With r2SCAN meta-GGA, we obtain for a (111) slab of L21 ScPd₂Ga (top layer half a plane of Ga, then Pd) a mean in-plane tensile surface stress of 0.0 N/m.
Calculations on a (103) slab of C₉H₇BrCuN₃O₂ [P1̄] (top layer 2 H, then CuH) with r²SCAN+rVV10 yield a mean in-plane tensile surface stress of 0.2 N/m.
With HSE06 hybrid DFT, we obtain for the silicon-vacancy pair (Si_{Hf}–V_{Zr}) in hafnium zirconate [Pc] (an ordered alloy) (remark: Si_Hf–v_Zr(0) can rearrange into a lower defect; the host may rearrange around Si_Hf–v_Zr(0); the host may rearrange around Si_Hf–v_Zr(-1); Si_Hf–v_Zr can rearrange into a lower defect) an acceptor ionization energy (0/1−) of 1.36 eV and an acceptor level (0/1−) below E_c of 4.22 eV.
Calculations on N on O's site in spinel ZnGa2O4 [Fd-3m] with r²SCAN with HSE06 band edges yield an acceptor ionization energy (0/1−) of 2.08 eV and an acceptor level (0/1−) below E_c of 2.31 eV.
Calculations on a (331) slab of iron mononitride [F4̄3m] (top layer half a plane of Fe, then half a plane of N and Fe, from the bulk band edges) with r2SCAN meta-GGA yield a VBM depth below vacuum of 4.22 eV.
Calculations on a tin-for-bismuth substitution (Sn_{Bi}) in BiCdS₂Br [C2/m] with r²SCAN with HSE06 band edges (remark: further charges may be stable) yield an emission bandwidth at 300 K for electron capture by a center of charge 0 of 0.44 eV.
With r²SCAN+rVV10, we obtain for a (110) slab of Hg₃ZnS₄ [P4̄3m] (top layer S, then 2 Hg, from the bulk band edges) an electron affinity χ of 5.60 eV.
With HSE06 hybrid DFT, we obtain for a (001) slab of dithallium triselenide [C2/c] (top layer Se, then Tl, from the bulk band edges) a VBM depth below vacuum of 4.55 eV.
Calculations on a randomly substituted solid solution of Bi₁.₃Lu₀.₇Sn₂O₇ [Fd3̄m] with r2SCAN meta-GGA (remark: The cell didn't keep the structure that is given, since the atoms of one kind of site moved 0.27 Å together, so its values are those of a distorted form) yield a ΔH_mix of -9.1 meV atom⁻¹, an interaction parameter of mixing Ω_mix of -0.220 eV per shared site, a volumetric mass density of 8.35 g/cm^3 and a unit-cell volume increase over the Vegard value of 1.9 %.
Calculations on a (105) slab of ZnNi₄O₅ [Immm] (top layer ZnNi₄O₅, then ZnNi₄O₅) with r²SCAN+U yield an unoccupied surface-state position below the conduction band edge of 0.33 eV and a mean in-plane tensile surface stress of 3.7 N/m.
With HSE06 hybrid DFT, we obtain for the lanthanum-vacancy pair (La_{Al}–V_{Al}) in alpha-aluminum(III) oxide [R3̄c] (remark: La_Al–v_Al can rearrange into a lower defect) a metastable double acceptor level (1−/2−) above E_v of 2.45 eV and a metastable double acceptor level (1−/2−) below E_c of 5.66 eV.
Calculations on a (101) slab of HfTaSn [I4/mmm] (top layer half a plane of Sn, then Ta) with r2SCAN meta-GGA yield a work function φ of 4.57 eV.
With r2SCAN meta-GGA, we obtain for the (001) surface of CaRu2GeP [I4mm] (ending in P over 2 Ru and, on the other side, ending in Ca over Ge) a γ_avg of 1.05 J/m2 and a tensile surface stress averaged over both faces and all in-plane directions of 0.3 N/m.
With r2SCAN meta-GGA, we obtain for a (001) slab of rutile niobium(IV) oxide (top layer half a plane of NbO₂, then NbO₂) a mean in-plane tensile surface stress of 2.0 N/m.
With r2SCAN meta-GGA, we obtain for a (110) slab of inverse spinel dizinc stannate [P4₁22] (top layer half a plane of Zn, then ZnO) an energy of occupied surface states above the valence band maximum of 0.41 eV and a mean in-plane tensile surface stress of 0.7 N/m.
Calculations on a random alloy of In0.489Al0.511As [F-43m] with r²SCAN+rVV10 yield an average volume per atom of 25.2 Å³ per atom.
With r2SCAN meta-GGA, we obtain for a (001) slab of BaCuN [C2/c] (top layer half a plane of Ba, then Ba and N) an out-of-plane displacement of outer barium atoms (positive away from the slab centre) of -0.01 Å.
Calculations on a (100) slab of InNbF₆ [Fm3̄m] (top layer F, then InNbF₄, from the bulk band edges) with r2SCAN meta-GGA yield a VBM depth below vacuum of 7.24 eV.
Calculations on a (011) slab of Mn₂CoSn [Imm2] (top layer half a plane of Mn, then Sn) with r2SCAN meta-GGA yield a work function φ of 4.14 eV.
With r2SCAN meta-GGA, we obtain for a (101) slab of TaNi₃Pt₄ [I4/mmm] (top layer half a plane of Ni, then Pt, Ni, Pt and Ta) a mean in-plane tensile surface stress of 2.0 N/m.
Calculations on a (110) slab of Lu₂Ni₃B₆ [Cmmm] (top layer 2 B, then Lu) with r2SCAN meta-GGA yield a mean in-plane tensile surface stress of 0.2 N/m.
Calculations on the (011) surface of NaFeF3 [Cmcm] (ending in F over F and F, from the bulk band edges) with HSE06 hybrid DFT yield an electron affinity χ of 2.31 eV.
Calculations on a dilute P solute in ScGe2 [Cmcm] with r2SCAN meta-GGA (remark: it replaces Ge) yield a ΔH_soln (at solute saturation) of 0.84 eV and a volume change ΔV of -5.0 Å³ per solute atom.
With r²SCAN with HSE06 band edges, we obtain for a vacancy on the cobalt sublattice (V_{Co}) in cobalt arsenide sulfide [Pmn2₁] (remark: further charges may be stable) a double acceptor level (1−/2−) above E_v of 0.41 eV and a double acceptor level (1−/2−) below E_c of 0.41 eV.